Computed values

Task: estimate the transition-state theory on r²SCAN+rVV10 result for the etch step (*O)3Si(OH) + H2O(g) + H2O(g) → (*O)2Si(OH)2 + *OH + H2O(g) (H2O breaking the Si-O back bond, with a second H2O as the proton's relay) on noncrystalline SiO₂ surface with 4.1 OH per 100 Å² (at the Si that starts bonded to O at 1.60, O at 1.63, O at 1.64 and O at 1.64 Å, whose 1.64 Å bond breaks, 1.45 nm² cell) (remark: this method missed its lab check on barriers; a higher saddle may lie on the way; one patch of a glass that a learned potential made; one site of one small amorphous model; the surface is metastable, as it has a lower form).
Answer: log base 10 of the per-second reaction rate constant of the adsorbed species at 25 °C -11.8, log base 10 of the per-second reaction rate constant of the adsorbed species at 250 °C -2.0 and log base 10 of the per-second reaction rate constant of the adsorbed species at 600 °C 3.2

Task: estimate the transition-state theory on HSE06-D3(BJ)//r²SCAN+rVV10 result for the reaction GeH2(g) + H* → GeH3* (insertion in a surface bond) at a surface Ge atom next to Ge on H-covered Si(001)-2×1 (2.36 nm² cell) (remark: not checked against measurements).
Answer: log10[k(400 °C)/s⁻¹], starting from the adsorbed state 11.6, log10[k(600 °C)/s⁻¹], starting from the adsorbed state 12.0, log10[k(800 °C)/s⁻¹], starting from the adsorbed state 12.2 and log10[k(1000 °C)/s⁻¹], starting from the adsorbed state 12.3

Task: estimate the transition-state theory on RPBE//r²SCAN+rVV10 result for the etch step (*Si)2SiCl2 → the surface without it + SiCl2(g) (SiCl2 leaving; once the site has reacted with 1 HCl) on Si(111) with a full layer of Cl, one on each top Si atom (1.15 nm² cell) (remark: r2SCAN+rVV10 missed its lab check on barriers; includes the strain of a crowded layer; the products lie above the transition state).
Answer: base-10 logarithm of the rate constant over the barrier, in s⁻¹, at 25 °C -8.1, base-10 logarithm of the rate constant over the barrier, in s⁻¹, at 250 °C 1.7 and base-10 logarithm of the rate constant over the barrier, in s⁻¹, at 600 °C 6.9